Calculated properties

Formula & Case & Theory & Remark & Height of Nb above the clean surface's top atoms [Å] & Displacement of Nb from the lattice site [Å] & Distance from Nb to the nearest Pt [Å] & Distance from Nb to the nearest Si [Å] & Bader charge of Nb [e] & Largest displacement of a host atom [Å] \\
\hline
one niobium atom incorporated on the silicon sublattice in the outermost plane of the silicon-terminated (011) face of PtSi & axis convention b < a < c & rev-vdW-DF2 & magnetic, but relaxed without spin & 0.19 & 0.25 & 2.61 & 2.76 & 1.15 & 0.08 \\